PBEsol predicts that AlMn2Nb in #225 has a density of states within about 0.2 eV of the Fermi level of 0.763 states/eV per atom, a mean Fermi velocity of 2.339 10⁵ m/s, a spin polarisation near the Fermi level of -92.56 % and a largest spin moment on one atom of 1.156 μB.

HSE06 predicts that Ti2TaVS8 in Cmm2 has a largest spin moment on one atom of 1.656 μB.

MACE-MPA-0 (machine-learned potential) predicts that Al5Hf3 in #47 has a volume of 18 Å³/atom.

PBE gives NiPtRu2 in #10 (remark: without LO-TO splitting) a highest zone-center phonon of 237 cm-1.

PBE+D3(BJ) gives Al2O6PbSn in #164 (on the lattice of PbAl2GeO6) a mean distance to the nearest neighbour of 1.926 Å and a mean distance from the Sn site to its 6 nearest neighbours of 2.086 Å.

PBE predicts that CdGe2O6Zn in #146 has an electron effective mass of 0.21 m_e.

LDA predicts that BaLaO6Ti2 in #225 (on the lattice of BaLaFe2O6) has a density of states within about 0.2 eV of the Fermi level of 0.216 states/eV per atom.

vdW-DF-cx gives ST12 Ge (remark: doubtful: it includes the strain energy of another functional's geometry) an energy relative to the lonsdaleite structure of 88.20 meV/atom.

PBE predicts that Ta2O5 in Cmmm (-1% uniaxial strain along [010]) has a lattice constant a of 3.888 Å, a lattice constant b of 13.01 Å, a lattice constant c of 3.886 Å, a density of 7.466 g/cm³, a mean distance to the nearest neighbour of 1.944 Å and a shortest distance from Ta to its first shell of neighbours of 1.905 Å. Measurements on unstrained Ta2O5 (orthorhombic) find a density of 8.02 g/cm³ (theoretical density).

LDA gives AsNi2PSe6 in #8 (-2.4% biaxial strain in the (001) plane) a volume of 19 Å³/atom.

PBE gives Ir3MgN in #221 a formation energy of 0.3 eV/atom.

r2SCAN gives Bi2Ca4O in #139 a volume of 27 Å³/atom.

PET-OMAD-S (machine-learned potential) predicts that AlAsGaSb in #156 (remark: without LO-TO splitting) has a highest zone-center phonon of 319 cm-1.

PBE gives AlIn3O6 in #146 (remark: doubtful) a hole mass (harmonic mean over directions) of 2.662 m_e.

PBEsol gives Ba2O6TaTi in #123 a lattice constant a of 4.038 Å, a lattice constant c of 8.093 Å, a density of 7.545 g/cm³, a mean distance to the nearest neighbour of 2.168 Å, a shortest distance from O to its first shell of neighbours of 2.005 Å and a longest distance from O to its first shell of neighbours of 2.041 Å.

PBE predicts that Bi in #129 (remark: doubtful) has a density of states within about 0.2 eV of the Fermi level of 0.653 states/eV per atom and an energy relative to the Pm-3m structure of -16.54 meV/atom.